{"formula": "CaTcO3", "sg": "Pm-3m", "xc": "r2SCAN linear response, mean field", "mean-field Néel temperature by linear response [K]": 1233}
{"formula": "K2WTcO6", "sg": "P4/mmm", "case": "transition: Néel", "xc": "r2SCAN linear response, mean field", "mean-field Néel temperature by linear response [K]": 1232}
{"formula": "NiFe2O4", "sg": "P-1", "case": "transition: Néel", "xc": "r2SCAN linear response", "mean-field Néel temperature by linear response [K]": 936}
{"formula": "KMn3AsTe2", "sg": "Immm", "case": "transition: Néel", "xc": "r2SCAN linear response, mean field", "mean-field Néel temperature by linear response [K]": 1043}
{"formula": "perovskite KNiF3", "case": "transition: Néel", "xc": "r2SCAN linear response, mean field", "mean-field Néel temperature by linear response [K]": 406}
{"formula": "NiPSe3", "sg": "C2/m", "xc": "r2SCAN linear response", "mean-field Néel temperature by linear response [K]": 247}
{"formula": "Cs3Co2Fe3O10", "sg": "C2", "case": "transition: Néel", "xc": "r2SCAN+U linear response", "mean-field Néel temperature by linear response [K]": 1945, "Curie-Weiss temperature by linear response [K]": -1841, "magnon bandwidth by linear response [meV]": 248, "magnon speed by linear response [km/s]": 71.0}
{"formula": "KFeO2", "sg": "P3_221", "xc": "r2SCAN linear response, mean field", "mean-field Néel temperature by linear response [K]": 1607}
{"formula": "LiPdGaF6", "sg": "P-31c", "case": "transition: Néel", "xc": "r2SCAN linear response, mean field", "mean-field Néel temperature by linear response [K]": 32}
{"formula": "K2CuCd2O2(CO3)2", "sg": "Cmce", "xc": "r2SCAN linear response, mean field", "mean-field Néel temperature by linear response [K]": 461}
{"formula": "Cs2MnBr5", "sg": "P4/mmm", "case": "transition: Néel", "xc": "r2SCAN linear response, mean field", "mean-field Néel temperature by linear response [K]": 196}
{"formula": "Ba2CrOsO6", "sg": "P-6m2", "case": "transition: Néel", "xc": "r2SCAN linear response", "mean-field Néel temperature by linear response [K]": 991, "Curie-Weiss temperature by linear response [K]": -931, "magnon bandwidth by linear response [meV]": 219, "magnon speed by linear response [km/s]": 66.3}
{"formula": "BaFe2Se2S2", "sg": "C2/m", "case": "transition: Néel", "xc": "PBE linear response, mean field", "mean-field Néel temperature by linear response [K]": 2016}
{"formula": "Cs3Fe2Te4F", "sg": "Imm2", "xc": "r2SCAN linear response, mean field", "mean-field Néel temperature by linear response [K]": 1039}
{"formula": "KRuO3", "sg": "R-3", "case": "transition: Néel", "xc": "r2SCAN linear response", "mean-field Néel temperature by linear response [K]": 984, "Curie-Weiss temperature by linear response [K]": -966, "magnon bandwidth by linear response [meV]": 218, "magnon speed by linear response [km/s]": 78.5}